First-principles data

Within HSE12s, HfPdCuSi2 in I-4m2 is found to have a computed band gap of 0.0 eV. Within DFT-r2SCAN, the (100) face of tetragonal AlBCu₂Se₄ in I4̄, No. 82 (13.4 Å film) is found to have a surface energy of 0.9 J/m². The (11-20) surface of Sc4C2SbTe in P-6m2 (5.2 Å film) was studied in TM, where its work function equals 3.8 eV. Within mBEEF, a neutral Pd-site vacancy (next to 9 Pd and 3 Ti) in triclinic Pd₅Ti₂ in P1̄, No. 2 (28-atom cell) is found to have a density of states within about 0.4 eV of the Fermi level of 0.680 states/eV per atom.